Computed values

Ba2TiNbO6 (P4/mmm), -1% biaxial strain in the (001) plane by optB88-vdW -> computed electronic band gap 0.00 eV
Sn$_2$Si$_3$C$_4$Ge (R3m, No. 160), at 1.5 GPa by revTPSS -> DOS within ~0.2 eV of E$_F$ 0.184 states/eV per atom
Co$_5$RuTaTi (Pmm2, No. 25), +1% (100) biaxial strain by r2SCAN -> maximum first-shell bond length around titanium 2.601 angstrom, strain perpendicular to the (100) plane -1.016 %
Sn$_8$AuPd (C222, No. 21) by PBE -> computed electronic band gap 0.00 eV
chalcopyrite cadmium silicon diarsenide (I$\bar{4}$2d, No. 122), +3% (001) biaxial strain by PBE+D3(BJ) -> lowest Γ-point phonon frequency excluding acoustic modes (imaginary reported as negative) 42.16 cm-1
Li9P2N (R-3m), -3% biaxial strain in the (10-10) plane by optB86b-vdW -> directional harmonic mean hole mass ⟨1/m$_h$*⟩⁻¹ 0.999 m0
Zn$_5$Sn$_2$MgTe$_8$ (P3m1, No. 156) by PET-MAD-S 1.6 (machine-learned potential) -> formation energy -0.48 eV per atom
TlCrSiO4 (P213) by r2SCAN -> total magnetic moment per atom 0.43 Bohr magnetons per atom
Hf$_2$Si$_3$C$_5$ (P3m1, No. 156), (11$\bar{2}$0) in-plane biaxial strain of +3%, no out-of-plane cell relaxation by PBEsol -> mean nearest-neighbor separation 1.992 angstrom, shortest Si–X distance (X in the first shell) 1.898 angstrom, maximum first-shell bond length around silicon 2.033 angstrom
CdSn5S6 (Pm) by LDA -> computed electronic band gap 0.51 eV
La$_5$N$_4$As (C2/m, No. 12) by PBEsol -> formation energy -1.34 eV per atom
ZnHgSe$_2$ (P3m1, No. 156), (0001) in-plane biaxial strain of +1.6%, no out-of-plane cell relaxation by r2SCAN -> energy relative to the unstrained structure 4.769 meV/atom, average in-plane normal stress (+ tensile, − compressive) 1.826 GPa